Task: estimate the HSE06 hybrid DFT result for an As atom occupying an In lattice site (As$_{\mathrm{In}}$) in zinc blende InP (F$\bar{4}$3m) (charge +1, spin 1/2, about Td symmetry, nucleus: P with 4 In at 2.56 to 2.57 Å, 4.23 Å from the atom with the most spin, mean of 12 alike) (remark: the isotropic part lacks core polarization).
Answer: ³¹P Fermi contact hyperfine constant 20.5 MHz and b(³¹P) (A∥ = a + 2b) 3.40 MHz

Task: estimate the PBEsol on HSE06 geometries result for H at an interstitial site neighboring a Mg atom occupying a Ga lattice site (H$_{\mathrm{i}}$–Mg$_{\mathrm{Ga}}$) in cubic GaP (charge -1, spin 1/2, about Cs symmetry, nucleus: P with 1 H at 1.55 Å, 3 Ga at 2.34 to 2.49 Å and 1 Mg at 2.49 Å, 2.49 Å from the atom with the most spin) (remark: this charge is never the stable one; the isotropic part lacks core polarization; in a test radical the isotropic part was over 25% off the all-electron value).
Answer: ³¹P Fermi contact hyperfine constant 462 MHz and b(³¹P) (A∥ = a + 2b) -16.3 MHz